First-principles data

Eu₂Co₄GeP₃ (P4mm, No. 99) by DFT-r2SCAN → average volume per atom 15.3 Å^3/atom
aurous oxide (Pn-3m, No. 224), no spin by DFT-r2SCAN → average volume per atom 17.6 Å^3/atom